Calculated properties

When the reaction Ru(dmbd)(CO)3* → Ru(dmbd)(CO)2* + CO* on Ru(0001) precovered with 3.8 NH per nm² (1.59 nm² cell, dmbd: 2,3-dimethylbutadiene) is calculated with RPBE//rev-vdW-DF2, the activation barrier from the adsorbed reactant is 0.19 eV and the energy of the transition state relative to the gas-phase reactant is 0.11 eV. We ran rev-vdW-DF2 on H₂O on θ = 0.5 ML O (threefold hollows, 2×1) on W(110) (coverage 0.88 per nm², intact) (remark: not checked against measurements) and found that its adsorption energy (negative if bound) is -0.63 eV.